When the initial uptake of tricarbonyl(trimethylenemethane)ruthenium after the inhibitor hexanethiol (100 Pa; a full layer wherever it stays) on bare TiN(100) versus amorphous Si3N4 with 4.3 NH2 and 4.3 NH per nm² (precursor at 10 Pa) is calculated with transition-state theory on optB88-vdW//r²SCAN+rVV10 (no better than guessing on published processes) (remark: r2SCAN+rVV10 missed its lab check on sticking probabilities; first steps on ideal surfaces, not a film's selectivity; one patch of a glass that a learned potential made; the limits are for a further step that takes 1 s or no time; the slab has a lower form; this approach missed its lab check on selectivity; uptake on Si3N4 is rough; uptake on TiN(100) may be too low), the lower limit of log10 of the uptake rate on TiN(100) over that on Si3N4 (150 °C) is -76.8, the lower limit of log10 of the uptake rate on TiN(100) over that on Si3N4 (250 °C) is -62.5, the upper limit of log10 of the uptake rate on TiN(100) over that on Si3N4 (150 °C) is -72.0 and the upper limit of log10 of the uptake rate on TiN(100) over that on Si3N4 (250 °C) is -57.2.